[HSE06+SOC] Al0.375Ga0.625As0.5Sb0.5/In0.375Al0.625As0.6875Sb0.3125 on InP(001): conduction band offset (second layer relative to the first layer) = -0.0194 eV, valence band offset (first layer relative to the second layer) = 0.147 eV, theoretical band gap Eg of the first layer = 1.20 eV, theoretical band gap Eg of the second layer = 1.33 eV
[r²SCAN] a-Nd0.9Hf0.1O1.55/GaN stack (remark: a learned potential made the glass): insulator density = 6.84 g cm⁻³, gate dielectric optical permittivity ε_opt = 4.13
[r²SCAN+rVV10 with HSE06 band edges] cubic Sr3BiN(110)/orthorhombic Zn2SnO4(100) [spinel (110)] interface: valence band offset (film relative to the substrate) = 2.98 eV, conduction band offset (film relative to the substrate) = 0.888 eV
[r²SCAN+rVV10] Pm-3m YZn(100) on P-3m1 CaO2H2(0001), fit 2: shortest distance across the interface = 2.32 Å, interfacial dipole shift = 2.97 eV
[HSE06+SOC] interface of Ga0.875Al0.125N with Ga0.5Al0.5N, (0001) orientation, at the in-plane lattice constant of Al0.4375Ga0.5625N: conduction band offset (second layer relative to the first layer) = 0.434 eV, theoretical band gap Eg of the first layer = 3.53 eV, theoretical band gap Eg of the second layer = 4.29 eV
[r²SCAN+rVV10 with HSE06 band edges] rhombohedral IrF3(10-14)/rhombohedral RhF3(10-14) interface, coincidence cell 3: valence band offset (film relative to the substrate) = 1.01 eV, conduction band offset (film relative to the substrate) = 1.04 eV
[r²SCAN] CaSc/a-Al2O3 interface (remark: a learned potential made the glass; this method failed a lab check: effective work function on HfO₂): eWF = 3.23 eV
[r²SCAN+rVV10 with HSE06 band edges] I41md TaP(103) on Fm-3m CaF2(111) (remark: this method failed a lab check: a barrier's change between two metals on one substrate): Schottky barrier height for electrons = 3.48 eV, Schottky barrier height for holes = 6.02 eV